First-principles data

1. CuCoPtPd (space group Pmmm, no. 47): DFT-PBEsol enthalpy of formation 0.00 eV per atom
2. HfZr2Pt4As4 (space group Pm): DFT (LDA) mean atomic volume 17.4 Å³ per atom
3. C4H5ClN2O4 (space group P21/c), at 4.5 GPa: rVV10 (remark: doubtful) mh* (harmonic average over directions) 5.854 m0
4. IrAsTe (space group Pca2₁, no. 29), -2.25% uniaxial strain along [010], other dimensions held: TASK photon energy at which the absorption coefficient reaches 10 μm⁻¹ 2.258 eV, reflectance at 589 nm 42.80 %, refractive index n (λ = 589 nm) 4.772, extinction coefficient κ (λ = 589 nm) 0.238, refractive index n (λ = 193 nm) 2.034, extinction coefficient κ (λ = 193 nm) 2.667
5. BaAgCu2 (space group R-3m): hybrid DFT (HSE06) theoretical electronic band gap 0.00 eV
6. Fe (space group Fm3̄m, no. 225), +1.5% uniaxial strain along [111]: PBEsol+DMFT largest persistent d-electron local moment in the paramagnet 0.635 μB, largest instantaneous d-shell moment m_inst 1.927 μB, quasiparticle mass renormalisation 1.922
7. La₄PtO₈ (space group Cmmm, no. 65), at 1.5 GPa: DFT-PBEsol mean atomic volume 13.9 Å³ per atom
8. SnClF₃ (space group Cmcm, no. 63), at 3 GPa: DFT (LDA) mean atomic volume 15.3 Å³ per atom
9. MgSr (space group Pm-3m): DFT (LDA) (remark: doubtful) Poisson's ratio νH in the Hill approximation 0.246
10. C₆H₆N₂O₅ (space group P2₁/c, no. 14), at 4 GPa: rVV10 conduction-band effective mass 6.06 m0
11. CrMn2Ni (space group Fm-3m): MS-B86bl (remark: doubtful) density of electronic states g(E) within roughly 0.2 eV on either side of the Fermi level 0.684 states/eV per atom, Fermi velocity averaged over the Fermi surface 3.262 10⁵ m/s, DOS spin polarization near EF -4.87 %, maximum local spin moment 3.621 μB
12. Li₃GaTe₄ (space group I4̄2m, no. 121): MS1 theoretical electronic band gap 0.00 eV
13. PdPt₄Ni₃ (space group I4/mmm, no. 139): MACE-MPA-0 (machine-learned potential) elastic constant C44 95.92 GPa, Poisson's ratio νH in the Hill approximation 0.345, speed of sound (longitudinal, polycrystalline) 4.468 km s⁻¹, polycrystalline shear wave velocity 2.173 km s⁻¹, Debye temperature from elastic constants 301.7 K
14. Sr2Ti2Sb2OF2 (space group I4/mmm): TPSS density of electronic states g(E) within roughly 0.2 eV on either side of the Fermi level 0.413 states/eV per atom
15. thortveitite-type Sc₂Ge₂O₇ (space group C2/m, no. 12), at 9 GPa: hybrid DFT (HSE06) theoretical lowest direct bandgap 6.682 eV, median energy of optical excitations 11.62 eV
16. IrRu₈ (space group I4/mmm, no. 139): SevenNet-l3i5 (machine-learned potential) elastic constant C44 139.8 GPa, Poisson's ratio νH in the Hill approximation 0.362, speed of sound (longitudinal, polycrystalline) 5.911 km s⁻¹, polycrystalline shear wave velocity 2.751 km s⁻¹, Debye temperature from elastic constants 382.5 K
17. CoRh₃Bi₄S₄ (space group R3, no. 146): rSCAN (remark: doubtful) conduction-band effective mass 0.60 m0
18. TiZr3Rh4 (space group Pmmm): PET-OMat-S (machine-learned potential) (remark: without LO-TO splitting) highest-frequency Γ mode without LO–TO splitting 239 1/cm
19. ordered FeIn₀.₅Ga₁.₅Se₄ (space group C2, no. 5), spins ferromagnetic: DFT-PBEsol net spin moment 0.57 μB per atom
20. LaVMnP2 (space group I-4m2): DFT-PBEsol enthalpy of formation -1.00 eV per atom
21. SbAlBP3 (space group Imm2): DFT-PBEsol enthalpy of formation 0.02 eV per atom
22. ordered Ge₂.₅Si₁.₅C₃ (space group Cm, no. 8), +2% biaxial strain in the (001) plane, other dimensions held: DFT-PBEsol density of electronic states g(E) within roughly 0.4 eV on either side of the Fermi level 0.104 states/eV per atom, average in-plane stress (tensile positive) 6.899 GPa
23. RbCr₅S₈ (space group C2/m, no. 12): hybrid DFT (HSE06) net spin moment 1.07 μB per atom
24. ScPtCuGa (space group F-43m): DFT (r2SCAN) mean atomic volume 15.4 Å³ per atom